DFT results

2H-WS₂ (P6₃/mmc, hexagonal), Hᵢ-Cl_S pair, 2H polytype, at the measured lattice, charge 0, Cs symmetry, local vibrational mode: the 4th highest of 6, mostly of atoms other than the defect's H, in a phonon gap by r²SCAN (remark: its lab check passed, but had no case like this) => harmonic wavenumber ν̃ 264 cm^-1, harmonic vibrational wavenumber of the ³⁷Cl-substituted defect (³⁷Cl for ³⁵Cl at one Cl atom 1.85 Å from the defect's H) 259 cm^-1